With r²SCAN+rVV10, we obtain for a loss peak (mostly the antisymmetric C-H stretch of CH3 bonded to Si) in the infrared difference spectrum (after less before, reacting groups only, field normal to the surface, 20 cm-1 line width) of the step O-SiMe3* + SiH2Cl2 → O-SiH2Cl* + SiMe3Cl (earlier: SiMe3(NMe2) binds at O-H and loses NMe2 as HNMe2) on α-cristobalite SiO2(101) with 4.9 single silanols per nm² (1.6 nm² cell) (remark: such values missed their lab check in r2SCAN+rVV10; the product may have lower forms) a band position (harmonic approximation) of 3097 1/cm.
With HSE, we obtain for an O atom (bonded to 3 Si at 1.78 to 1.82 Å; 4.5 Å from the defect's centre; 5.6 Å into the amorphous SiO2 from the interface) at an O vacancy (charge +2; 4.3 Å into the amorphous SiO2 from the interface) in a stack of GaN(1-100) with an overlayer of SiO2 (remark: one small model of the interface) an IAO atomic charge of oxygen in the electronic ground state of -0.84 e.
With DD-r²SCAN, we obtain for C_{Si}–C_{Si} in 4H-silicon carbide (lowest-energy configuration for each charge state) (remark: not checked against measurements) a relaxation volume ΔV_rel of the +1 charge state, Fermi energy at the valence band edge of -15.3 Å3, a relaxation volume for q = +1, EF at the CBM of -14.8 Å3, a strain derivative of the defect formation energy, dE_f/dε, for biaxial tension in the (001) plane, q = +1, EF at the VBM of 319 meV/%, a rate of change of the formation energy with uniaxial-stress tensile strain along [100], q = +1, Fermi energy at the valence band edge, lowest value over orientations of 61 meV/% and a maximum strain derivative of the defect formation energy over orientations, uniaxial tension along [100], charge state +1, Fermi level at the VBM of 211 meV/%.
With PBEsol + Landauer transport, we obtain for S substituting for Al at the Σ5 (310)[001] symmetric tilt grain boundary in θ-CuAl2 (segregant areal density 2.2 nm^-2) (remark: the same calculation in r2SCAN missed its lab check on pure metals' clean boundaries; may include another fault beside the boundary; may not be converged) a ΔRA relative to the clean boundary of 0.336 fΩ m², a RA of 0.783 fΩ m², an average probability of electron reflection of 42.8 % and an area-normalized Landauer conductance of 0.5465 ×10¹⁵ S/m².
Calculations on a surface O atom (bonded to H and 2 Ti; 0.9 Å below the adsorbate-free surface's top heavy atom) beside the adsorbed product of the step OH* + MeSO3H → O3SMe* + H2O on hydroxylated anatase TiO2(001), with 4.7 terminal OH per nm² (coverage 0.78 per nm²) with PBEsol ΔSCF on r²SCAN+rVV10 geometries (remark: its lab check passed, but had no case like this; the real surface's full reconstruction is left out; the product may have lower forms) yield an EB(O 1s) (adsorbate-free surface E_vac = 0, calibrated to one experimental line) of 536.76 eV and an O 1s binding energy shift relative to the substrate peak of 1.07 eV.
With rev-vdW-DF2, we obtain for the reaction Al(CH3)3I* → Al(CH3)2I* + CH3* on Al/Cu-terminated η2-CuAl(001) (axes b < c < a) (remark: this method puts whole depositions too far uphill) a reaction energy at infinite separation of the adsorbed species of -0.76 eV.
With r²SCAN, we obtain for Mn substituting for Al at the coincidence interface of NiAl(110) with Ta-terminated WC-type TaN(0001) (one solute atom per 1.51 nm², matched at 13:20 surface cells, rotated by 16.1°, TaN strained by 1.5% and -0.6%) (remark: this method missed its lab check; an idealized interface, with no sites tried inside the TaN; the host has moments that may be an artifact; the conductor would break within itself first) a solute-induced change in the work of separation per solute atom in the Rice-Wang model, solute on the NiAl side after fracture (negative = embrittling) of 0.27 eV and a change in work of separation per unit area, solute on the NiAl fracture surface of 0.03 J m⁻².
With rev-vdW-DF2, we obtain for the surface reaction SiF(CH3)2_ads → SiFCH3_ads + CH3_ads over Pt(111) a Si-C bond length in the transition state (breaking bond) of 2.01 Å, an abs(ν_imag) at the TS, rigid slab of 88 1/cm, a q_Bader(ads) at the TS of 0.66 e and a ZPE correction to the forward barrier of -0.03 eV.
Calculations on a Cl atom (in AlCl2; bonded to Al; one of 2 alike) of reacted AlMeCl2 (split into AlCl3 (with Cl from the slab, with no bond to the surface) and CH3 (on Si)) on Si(100)-(2×1), with one Cl on each dimer atom (coverage 0.85 per nm²) with r²SCAN+rVV10 (remark: other products may be lower) yield an internuclear distance of the chlorine-aluminum bond of 2.08 Å and a height above the topmost non-hydrogen atom of the adsorbate-free surface of 3.2 Å.
With HSE06 (partly with r²SCAN force constants) + T-matrix and Boltzmann transport, we obtain for the point defect As_{i} in magnesia (net charge -1 per defect, number density 1 x 10^20/cm^3, scattering by free charge carriers excluded) (remark: the same calculation in r2SCAN missed its lab check on dopants that give free carriers; the defect's scattering is probably a little low) an average phonon-defect scattering rate at 2 THz due to force-constant changes only of 33 ns⁻¹, an average phonon-defect scattering rate at 3 THz due to force-constant changes only of 420 ns⁻¹, an average phonon-defect scattering rate at 4 THz due to force-constant changes only of 570 ns⁻¹, an average phonon-defect scattering rate at 6 THz due to force-constant changes only of 350 ns⁻¹, an average phonon-defect scattering rate at 8 THz due to force-constant changes only of 250 ns⁻¹ and an average phonon-defect scattering rate at 12 THz due to force-constant changes only of 350 ns⁻¹.
Calculations on a C atom (in CO; bonded to O, and to 3 Ta of the surface) of reacted CO2 (split into CO (on Ta) and O (on Ta)) on bare Ta(110) (coverage 0.81 per nm²) with RPBE ΔSCF on r²SCAN+rVV10 geometries (remark: other products may be lower) yield a C 1s BE (vs. EF, one-point calibration to experiment) of 283.91 eV.
Calculations on a free-standing (110) slab, 0.49 nm thick, of nickel (Fm-3m, cubic) (4 atomic layers thick, [1-10] transport direction, T = 300 K) with r²SCAN on rescaled PBEsol geometries (remark: not checked against measurements) yield a ballistic conductance per unit width of 9.85 G₀/nm, an area-specific ballistic conductance G_bal/A of 1.55 ×10¹⁵ S/m², a ballistic conductance per unit area relative to bulk of 0.915, an electrical conductivity normalized to the bulk value for the same constant relaxation time of 0.992 and a majority-spin ballistic conductance fraction G_maj/(G_maj + G_min) of 41 %.
With r²SCAN+rVV10, we obtain for the band of the Al-O stretch of OH bonded to two Al (3 modes per cell) at the reacting site after the step O-H* + HfBr4 → O-HfBr3* + HBr on hydroxylated (0001) surface of α-Al2O3 at a bridging OH coverage of 15.3 nm⁻² (cell area 1.4 nm²) (remark: the product may have lower forms) a mean bond length ⟨r⟩ of the stretching bonds of 1.797 Å and a bond-parallel Cartesian force constant k∥ between the two bonded atoms of 12.1 eV/Å².
With HSE06//r²SCAN+rVV10, we obtain for an isolated Pt adatom on monolayer WS2 under 1.5% biaxial tensile strain (remark: the same calculation in r2SCAN+rVV10 missed its lab check on barriers) an adatom migration barrier for hopping in the most favourable direction of 0.543 eV.
Calculations on a Zn atom (bonded to 4 O; 2.91 Å from the defect) at interstitial H (charge -1; as a hydroxyl; nearest metals Ga at 2.4 Å, In at 2.5 Å, Ga at 2.7 Å, Zn at 2.7 Å and In at 2.7 Å) in amorphous In-Ga-Zn oxide (In:Ga:Zn = 2:1:1) with HSE06 on r²SCAN geometries (remark: such values missed their lab check; a learned potential made the glass; metals trap two of the electrons, and in HSE06 such forms are almost never as stable as charge +1; includes a lasting rearrangement of the glass) yield a ⁶⁷Zn quadrupole coupling constant (C_Q) of 11.3 MHz.
With HSE06 ΔSCF on r²SCAN+rVV10 geometries, we obtain for a C atom (bonded to 3 H and Si; C-Si 1.85 Å) of intact adsorbed SiMe2Cl2 on monoclinic HfO2(-111) hydroxylated to 2.3 bridged and 2.3 terminal OH groups/nm² (adsorbed at an areal density of 0.76/nm²) (remark: its lab check passed, but had no case like this; partly dissociated, with a bond stretched by over 18%; at best metastable, as a reacted form is lower) an EB(C 1s) (adsorbate-free surface E_vac = 0, calibrated to one experimental line) of 289.34 eV.
Calculations on the Ti(CH3)2* + H* → Ti(CH3)* + CH4* reaction on the (131) facet of C54-phase TiSi2 (Si/Ti-terminated, a < b < c) with r²SCAN+rVV10//rev-vdW-DF2 (remark: this method puts whole depositions too far uphill) yield a reaction energy at infinite separation of the adsorbed species of 0.53 eV.
Calculations on one impact of a neutral 50 eV Ar atom on pristine Al(100) (impact along the surface normal, target point offset 0.1 Å from the highest Al, initial lateral distances 0.10 Å to top Al and 1.90 Å to subsurface Al (2.1 Å deep), substrate temperature 0 K, at the time of maximum force on the incident particle) with r²SCAN molecular dynamics (remark: the slab is thin for this impact; one trajectory, not a mean) yield a projectile depth below the topmost host atom (negative if above) of -1.16 Å.
With GGA-PBEsol, we obtain for polar orthorhombic (Pca21) Hf0.5Zr0.5O2 with Zn on 6.25% of the cation sites and W on 6.25% of the cation sites (stress-free, one quasi-random Hf14Zr14Zn2W2O64 cell, lowest unconstrained path found for polarization reversal in 32 formula units) (remark: not checked against measurements) a ferroelectric switching barrier of 27.8 meV per formula unit.
With DD-PBE0 on HSE06 geometries, we obtain for Cu on Zn's site next to Na on Zn's site in wurtzite ZnO (P63mc) (charge -1, spin 1/2, about Cs symmetry, nucleus: Zn with 4 O at 1.92 to 1.98 Å, 3.2 Å from the atom with the most spin, mean of 2 alike) a CQ(⁶⁷Zn) of -9.27 MHz and a net unpaired spin inside the atomic Voronoi polyhedron of 0.002 electrons.
Calculations on the band of the Mo-F stretch of F bonded to Mo and W (one mode per cell) at the reacting site before the step WF4* → WF3* + F* (earlier: WF6 dissociates at its bond to F, then the fragment gives F to the face) on pristine Mo(110) (cell area 1.1 nm²) with r²SCAN+rVV10 (remark: not checked against measurements) yield an out-of-plane IR intensity per cell of 2.2 km/mol.
With LAK on r²SCAN geometries, we obtain for an O atom (bonded to 2 In and 1 Zn; 2.95 Å from the defect) at interstitial H (charge -1; as a hydroxyl; nearest metals In at 2.5 Å, In at 2.6 Å, Ga at 2.6 Å, In at 2.6 Å and In at 2.8 Å) in amorphous In-Ga-Zn oxide (In:Ga:Zn = 3:2:1) (remark: such values missed their lab check; a learned potential made the glass; it may ionize in a larger cell; metals trap two of the electrons, and in HSE06 such forms are almost never as stable as charge +1) a C_Q (e²qQ/h) of ¹⁷O of 3.60 MHz.
Calculations on an In atom (bonded to 5 O at 2.05 to 2.50 Å) in non-crystalline In–Ga–Zn oxide with [In]:[Ga]:[Zn] = 4:1:1 (non-defective cell, melt-quench realization 6) with r²SCAN (remark: such values missed their lab check, which had only other elements; a learned potential made the glass) yield a quadrupole coupling constant C_Q of ¹¹⁵In of -305 MHz and an EFG asymmetry parameter η of 0.70.
Calculations on a surface O atom (bonded to 3 Zr, and to S of the adsorbate; 0.2 Å below the adsorbate-free surface's top heavy atom) beside reacted SF4 (split into F3S (on O and Zr) and F (on Zr)) on clean m-ZrO2(-111) (adsorbed at an areal density of 0.75/nm²) with r²SCAN ΔSCF on r²SCAN+rVV10 geometries (remark: its lab check passed, but had no case like this; other products may be lower) yield an EB(O 1s) (adsorbate-free surface E_vac = 0, calibrated to one experimental line) of 538.47 eV, an O 1s binding energy shift relative to the substrate peak of 3.33 eV, an O 1s BE shift from the substrate line (initial-state part only) of 2.27 eV and an O 1s XPS shift due to final-state effects, measured from the substrate's own peak of 1.06 eV.